Computed values

| crystal | case | theory | remark | ΔBE(In 3d) relative to the In mean in the defect-free film [eV] |
|---|---|---|---|---|
| amorphous In-Ga-Zn-O (In:Ga:Zn = 3:1:1) | In atom (with a share of the trapped electrons; neighbours O at 2.14, 2.27, 2.28, 2.37 and 2.38 Å; nearest metal Zn at 2.76 Å; 1.83 Å from the defect) at an O vacancy (charge 0; the missing O was bonded to 2 In and 2 Zn; nearest metals Zn at 1.6 Å, Zn at 1.8 Å, In at 1.8 Å, In at 2.5 Å and Zn at 3.7 Å) | LAK ΔSCF on r²SCAN geometries | not checked against measurements; a learned potential made the glass | -0.12 |
| amorphous In-Ga-Zn-O (In:Ga:Zn = 5:1:6) | In atom (with a share of the trapped electrons; neighbours O at 2.10, 2.15, 2.18 and 2.58 Å; nearest metal Zn at 2.65 Å; 4.13 Å from the defect) at interstitial H (charge -1; as a hydroxyl; nearest metals Zn at 2.5 Å, Zn at 2.6 Å, Ga at 2.6 Å, Zn at 2.7 Å and Zn at 3.0 Å) | LAK ΔSCF on r²SCAN geometries | not checked against measurements; a learned potential made the glass; it may ionize in a larger cell; metals trap two of the electrons, and in HSE06 such forms are almost never as stable as charge +1; includes a lasting rearrangement of the glass; without the cell's charged background, about 0.2 eV higher per unit of positive charge | -0.24 |